Simulation summary

At the r2SCAN meta-GGA level, Mg$_{3}$PdO$_{8}$B$_{2}$ in C2/m shows a field gradient Vzz (B) of 2.75 ×10²¹ V/m², a field gradient's asymmetry (B) of 0.57, a quadrupole coupling size (B) of 2.70 MHz and a highest NQR line (B) of 1.42 MHz.
At the r2SCAN+rVV10 level, FeRhSe2 in P-4m2 shows a net magnetic moment of 0.00 μB per atom.
According to r2SCAN+rVV10, CsPu2Cl5 in Immm has an electron density of states mass of 0.60 m_e, an effective density of conduction states at 300 K of 1.2e+19 per cm³, a distance to the next conduction band of its spin of 0.13 eV, a distance to the conduction bottom of the other spin of 0.40 eV, a hole mass of 9.2 m_e and a hole density of states mass of 8.6 m_e.
According to r2SCAN+rVV10, Sr6As2NS in P21/c has a states at the Fermi level of 0.27 per eV per atom.
According to r2SCAN meta-GGA, Zr$_{5}$Ge$_{2}$Sb in I4/mcm has a bulk modulus of 125 GPa.
At the r2SCAN meta-GGA level, FeW$_{2}$B$_{2}$ in Immm shows a nearest neighbours (B–B) of 1.83 Å, a nearest neighbours (Fe–B) of 2.10 Å and a nearest neighbours (W–B) of 2.32 Å.
At the r2SCAN meta-GGA level, NiFeSi$_{4}$ in R-3m shows a nearest neighbours (Fe–Si) of 2.28 Å and a nearest neighbours (Ni–Si) of 2.33 Å.
At the r2SCAN meta-GGA level, AuPd$_{5}$P in P4/mmm shows a volume of 15.4 Å³ per atom.